We ran rev-vdW-DF2 on scission of surface-bound CH3NCH2 into surface-bound CH3N and CH2 on the Co/Si termination of CoSi2(110) (remark: this method missed its lab check) and found that its forward barrier E_a,fwd, referenced to the adsorbed reactant is 0.83 eV and its transition-state energy relative to the gas-phase reactant is -1.06 eV.
We ran RPBE//rev-vdW-DF2 on RuO4* → RuO3* + O* on Ru(0001) already carrying 5.9 × 10¹⁴ CO/cm² (surface cell area 1.02 nm²) (remark: an adsorbed state may be short-lived; it may split as it lands) and found that its forward barrier E_a,fwd, referenced to the adsorbed reactant is 0.02 eV.